DFT results

triclinic AlGaCu2SeS3 (P1, triclinic) by HISS → calculated minimum direct energy gap 3.077 eV, hole conductivity effective mass (directional harmonic mean) 0.582 mₑ